Computed values

We ran LDA on Ga5 Pt1 Ru4 (P4/mmm, tetragonal) and found that its density of states within about 0.2 eV of the Fermi level is 0.707 states/eV per atom.
When Ca4N4ClF (C2) is calculated with PBEsol, the density of states within about 0.2 eV of the Fermi level is 0.339 states/eV per atom.
When ordered CoGa<sub>0.8</sub>Al<sub>0.2</sub> (P4/mmm, tetragonal) (-0.75% strain applied along the [110] axis) is calculated with PBEsol (remark: doubtful: the average over energy may be far from the value at the Fermi level itself, and can even change the other way), the density of states within about 0.2 eV of the Fermi level is 0.623 states/eV per atom.
We ran PBEsol+SOC on Ti3Ag2 (I4/mmm) and found that its density of states within about 0.2 eV of the Fermi level is 1.093 states/eV per atom.
When S1 Sn1 Te1 (P2<sub>1</sub>/m, monoclinic) is calculated with HSE06, the density of states within about 0.2 eV of the Fermi level is 0.105 states/eV per atom.
We ran r²SCAN on Ag1 Ga2 Ta1 (P4/mmm, tetragonal) and found that its density of states within about 0.2 eV of the Fermi level is 0.252 states/eV per atom, its mean Fermi velocity is 7.021 10⁵ m/s, its shear modulus (Hill average) is 56.79 GPa, its Young's modulus (Hill average) is 150.7 GPa, its elastic constant C11 is 204.6 GPa and its elastic constant C12 is 123.0 GPa.
When La1 Mn1 Sn2 Ti1 (I-4m2, tetragonal) is calculated with LDA, the density of states within about 0.2 eV of the Fermi level is 0.827 states/eV per atom, the spin polarisation near the Fermi level is -25.50 % and the largest spin moment on one atom is 2.716 μB.
We ran r²SCAN on Ba1 Ni3 (R-3m, rhombohedral) (+1.5% isotropic strain within the (0001) plane) and found that its density of states within about 0.2 eV of the Fermi level is 0.854 states/eV per atom, its mean Fermi velocity is 3.046 10⁵ m/s, its energy relative to the unstrained cell is 6.384 meV/atom and its mean in-plane stress, positive in tension is 3.510 GPa.
We ran r²SCAN on Nb4VCo5 (P4/mmm) (on the lattice of Nb4VRh5) and found that its density of states within about 0.2 eV of the Fermi level is 1.074 states/eV per atom.
When Cr1 Cu2 Ge1 Se4 (I-42m, tetragonal) (at the lattice parameters of Cu<sub>2</sub>CrSiSe<sub>4</sub>) is calculated with PBEsol, the density of states within about 0.2 eV of the Fermi level is 0.434 states/eV per atom, the spin polarisation near the Fermi level is 73.51 % and the largest spin moment on one atom is 3.401 μB.
We ran MGGAC on ZrPtSe3Te (Cm) (at 1 GPa) and found that its density of states within about 0.2 eV of the Fermi level is 0.122 states/eV per atom.
We ran MS-PBEl on Ta7 Ti1 (P4/mmm, tetragonal) (+1% strain applied along the [001] axis) and found that its density of states within about 0.2 eV of the Fermi level is 1.545 states/eV per atom.
When Ba2 Fe1 O6 Sr1 (I4/m, tetragonal) is calculated with OFR2, the density of states within about 0.2 eV of the Fermi level is 0.470 states/eV per atom, the spin polarisation near the Fermi level is -99.81 % and the largest spin moment on one atom is 2.287 μB.
When Al4 Co1 Cu2 (P4/mmm, tetragonal) is calculated with MS1, the density of states within about 0.2 eV of the Fermi level is 0.403 states/eV per atom.
We ran r²SCAN on Ru1 Sc1 W1 (Imma, orthorhombic) (at the lattice parameters of ScWFe) and found that its density of states within about 0.2 eV of the Fermi level is 0.699 states/eV per atom.
When Cu1 Hf1 Li1 Sn4 Ti1 (Pmm2, orthorhombic) is calculated with AM05, the density of states within about 0.2 eV of the Fermi level is 0.546 states/eV per atom.
When ordered Zr<sub>0.5</sub>Ti<sub>1.5</sub>Ge (Fmm2, orthorhombic) (+0.8% strain applied along the [100] axis) is calculated with LDA, the density of states within about 0.2 eV of the Fermi level is 0.640 states/eV per atom.
When Ba1 O6 Ru1 Sr1 Ti1 (F-43m, cubic) (+3% strain applied along the [111] axis) is calculated with r²SCAN+D3(BJ), the density of states within about 0.2 eV of the Fermi level is 0.217 states/eV per atom, the spin polarisation near the Fermi level is -100 %, the largest spin moment on one atom is 1.250 μB, the energy relative to the unstrained cell is 8.804 meV/atom and the uniaxial stress, positive in tension is 7.617 GPa.
When HfMnIr2 (Fm-3m) is calculated with PBEsol, the density of states within about 0.2 eV of the Fermi level is 0.264 states/eV per atom, the mean Fermi velocity is 4.088 10⁵ m/s, the spin polarisation near the Fermi level is -32.26 %, the shear modulus (Hill average) is 75.02 GPa, the Young's modulus (Hill average) is 202.6 GPa and the elastic constant C11 is 270.8 GPa.
When B1 N1 Ti2 (Cmcm, orthorhombic) (+3% strain applied along the [010] axis) is calculated with rSCAN, the density of states within about 0.2 eV of the Fermi level is 0.373 states/eV per atom.
We ran LDA on Al1 Zn2 (C2/c, monoclinic) and found that its density of states within about 0.2 eV of the Fermi level is 0.294 states/eV per atom.
We ran LDA on Cu5 Pd1 V2 (P-4m2, tetragonal) and found that its density of states within about 0.2 eV of the Fermi level is 1.023 states/eV per atom.
We ran r²SCAN on C1 Ga1 Ti3 (Pm-3m, cubic) (+3% isotropic strain within the (001) plane) and found that its density of states within about 0.2 eV of the Fermi level is 0.670 states/eV per atom, its energy relative to the unstrained cell is 28.84 meV/atom and its mean in-plane stress, positive in tension is 10.07 GPa.
When CrRhGa (P3m1) is calculated with MS2, the density of states within about 0.2 eV of the Fermi level is 0.652 states/eV per atom, the spin polarisation near the Fermi level is 67.29 % and the largest spin moment on one atom is 3.034 μB.
When S6 Sn1 Ta1 Zr1 (Cm, monoclinic) (+0.5% isotropic strain within the (001) plane) is calculated with rev-vdW-DF2, the density of states within about 0.2 eV of the Fermi level is 0.263 states/eV per atom, the energy relative to the unstrained cell is 0.223 meV/atom and the mean in-plane stress, positive in tension is 0.390 GPa.
We ran LDA on Al2 Ga2 N1 Sb3 (P3m1, trigonal) (at the lattice parameters of Ga<sub>2</sub>Al<sub>2</sub>NAs<sub>3</sub>) and found that its density of states within about 0.2 eV of the Fermi level is 0.153 states/eV per atom.
We ran r²SCAN on Co3 Fe1 Ni1 (P2<sub>1</sub>/m, monoclinic) and found that its density of states within about 0.2 eV of the Fermi level is 0.769 states/eV per atom, its spin polarisation near the Fermi level is -63.59 % and its largest spin moment on one atom is 2.973 μB.
We ran HSE06 on CuPbS3 (P21/m) (remark: doubtful: the cell's symmetry or starting geometry may have kept it from a lower structure) and found that its density of states within about 0.2 eV of the Fermi level is 0.229 states/eV per atom.
When Cu3 Fe1 Ta4 (P4/mmm, tetragonal) (at the lattice parameters of Zr<sub>4</sub>FeCu<sub>3</sub>) is calculated with r²SCAN, the density of states within about 0.2 eV of the Fermi level is 0.829 states/eV per atom, the spin polarisation near the Fermi level is 18.52 %, the shear modulus (Hill average) is 16.57 GPa, the Young's modulus (Hill average) is 46.95 GPa, the elastic constant C11 is 112.5 GPa and the elastic constant C12 is 86.33 GPa.
We ran HSE06 on Ag2 As2 Ba1 (I4/mmm, tetragonal) (+1.6% strain applied along the [001] axis) and found that its density of states within about 0.2 eV of the Fermi level is 0.256 states/eV per atom.
We ran r²SCAN-L on Si2 Ta2 Ti1 (P4/mbm, tetragonal) and found that its density of states within about 0.2 eV of the Fermi level is 0.273 states/eV per atom.
We ran r²SCAN on D0a TaNi<sub>3</sub> (+2% strain applied along the [100] axis) and found that its density of states within about 0.2 eV of the Fermi level is 0.586 states/eV per atom, its energy relative to the unstrained cell is 4.456 meV/atom and its uniaxial stress, positive in tension is 6.028 GPa.